formula, symmetry, system, method, remark, E_f [eV]
CdZnSnGeO6, R3, "neutral Ge vacancy, 40-atom cell, from the pure elements", PET-OMat-S (machine-learned potential), -, 9.07
rhombohedral Zr₃NbC₄, R3̄m, "point defect V(Zr)× (site 2 of 2), 32-atom cell, from the pure elements", PET-OMAD-S (machine-learned potential), -, 9.34
cubic ordered Zr₀.₂₅Ti₀.₇₅N, Pm3̄m, "point defect Ti(Zr)×, 32-atom cell, from the pure elements", PET-MAD-S 1.6 (machine-learned potential), -, -0.50
GeSi9C2, Pm, "neutral Cu interstitial, 24-atom cell, from the pure elements", GGA-PBEsol, -, 1.48
trigonal ordered W₀.₅Mo₀.₅N, P3m1, "point defect V(W)× (site 1 of 2), 32-atom cell, from the pure elements", MACE-MPA-0 (machine-learned potential), -, -0.10
orthorhombic MoSSe, Pnma, "point defect V(Mo)×, 24-atom cell, from the pure elements", r2SCAN+D3(BJ), -, 5.78
orthorhombic SnGe₂SiO₈, Imm2, "point defect V(Ge)× (site 2 of 2), 36-atom cell, from the pure elements", PBE+D3(BJ), doubtful: it includes the strain energy of another functional's geometry, 10.38
tetragonal MgPbO₂, P4mm, "point defect V(Mg)× (site 3 of 3), 24-atom cell, from the pure elements", rev-vdW-DF2, -, 7.12